## BrInS (C2/m, no. 12)
rVV10 results
lowest zone-center optical phonon frequency (negative if imaginary): 31.20 cm^-1

## ordered InP<sub>0.75</sub>Sb<sub>0.25</sub> (Amm2, no. 38), under biaxial strain of +1.5% in the (100) plane, other dimensions fixed
DFT (PBEsol) results
strain energy per atom: 5.213 meV atom⁻¹
avg. in-plane stress (+ = tension): 1.956 GPa

## ordered Cs<sub>0.5</sub>Rb<sub>0.5</sub>Te (Pmc2<sub>1</sub>, no. 26), biaxially strained by -1% in the (001) plane
PET-OMat-S+D3(BJ) (machine-learned potential) results
strain energy per atom: 0.732 meV atom⁻¹
avg. in-plane stress (+ = tension): -0.293 GPa

## Ni5BiTe2 (I4/mmm)
vdW-DF-cx results
mean density of states in a window of roughly ±0.2 eV centred on E<sub>F</sub>: 0.736 states/eV per atom